Computed values

Compound & Space group & Case & Method & Result \\
\hline
ZrSeTe & No. 5 & - & vdW-DF2 & density of states within about 0.4 eV of the Fermi energy 0.219 states/eV per atom \\
In₃Al₂As₄Sb & No. 160 & lattice parameters set to In₃Al₂P₄Sb values & DFT (PBEsol) & computed band gap 0.43 eV \\
Ca₃MgGe₄O₁₂ & No. 6 & - & rigid-ion Morse (force field) & volume per atom 10.3 A^3/atom \\
Li₂RuO₃ & No. 71 & - & r2SCAN meta-GGA & total magnetic moment per atom 0.33 Bohr magnetons per atom \\
Zr₆VSb₂ & No. 189 & - & DFT (PBEsol) & lowest zone-center optical phonon frequency (negative if imaginary) 89.84 cm-1 \\
Sc₅Bi₄Te & No. 71 & - & DFT (PBEsol) & volume per atom 25.9 A^3/atom \\
C₁₀H₄F₂O₂S & No. 62 & under an applied pressure of 3 GPa & TASK & directionally averaged hole effective mass (harmonic mean) 4.955 mₑ \\
FeHf₂Si₂ & No. 127 & - & r2SCAN meta-GGA & volume per atom 15.4 A^3/atom \\